First-principles data

Within DFT-PBEsol, monoclinic HfRuTi₂O₈ (C2/m, monoclinic) is found to have a mean distance d_avg of the 6 nearest atoms from the Ru site of 1.980 angstrom.
monoclinic RuPt₂Te₆ (C2/m, monoclinic) was studied in DFT-PBE, where its mean distance d_avg of the 6 nearest atoms from the Ru site equals 2.661 angstrom.
RuTaTe4 (P2/m) was studied in rev-vdW-DF2, where its mean distance d_avg of the 6 nearest atoms from the Ru site equals 2.696 angstrom.